PET-OMat-S (machine-learned potential) gives the rubidium cadmium phosphide RbCdP (space group P-6m2) (remark: without LO-TO splitting) a highest phonon wavenumber at q = 0 (without LO–TO splitting) of 253 cm^-1. r2SCAN gives Cd3Zn2STe4 (space group Cm) a CBM effective mass of 0.11 m_0. HSE06 gives the magnesium zinc telluride MgZn5Te6 (space group P3m1) (under biaxial strain of -1.6% in the (10-10) plane) a computed VBM–CBM gap of 2.29 eV. HSE06 predicts that the gallium boride GaB2 (space group P6/mmm) has a DOS within ~0.4 eV of EF of 0.135 states/eV per atom and a largest normal-mode wavenumber at the simulation cell's Brillouin-zone center of 918.7 cm^-1. HSE06 predicts that zinc-blende CdSe (space group F-43m) (-2% biaxial strain in the (110) plane) has a calculated density of 5.597 g/cm3, an average nearest-neighbour interatomic distance of 2.638 angstrom, a shortest bond length from Cd to its first coordination sphere of 2.638 angstrom, a maximum first-shell bond length around cadmium of 2.649 angstrom and an εzz (z normal to the (110) plane) of 1.988 %. Experiment gives unstrained CdSe (zincblende, F-43m) a density of 5.67 g/cm³. r2SCAN gives NbWGe2Si2 (space group C2/m) a DOS within ~0.2 eV of EF of 0.264 states/eV per atom, an unscreened plasma energy averaged over polarisation directions of 4.231 eV and a (ρλ)_avg over directions of 17.45 10⁻¹⁶ Ω m². HSE06 predicts that the strontium beryllium phosphide SrBe2P2 (space group I4/mmm) (remark: without LO-TO splitting) has a highest phonon wavenumber at q = 0 (without LO–TO splitting) of 597 cm^-1. HSE06 gives CsK3SSe (space group R3m) a computed VBM–CBM gap of 2.90 eV.